At the DFT (r2SCAN) level, α-Na₂CO₃ (+4.5% biaxial strain in the (0001) plane, other dimensions held) shows a computed band gap E_g of 3.62 eV.

According to HSE06@PBE, monoclinic SnGe₃Si₂N₈ (Pm) (+2.4% biaxial strain in the (001) plane) has a computed band gap E_g of 3.43 eV.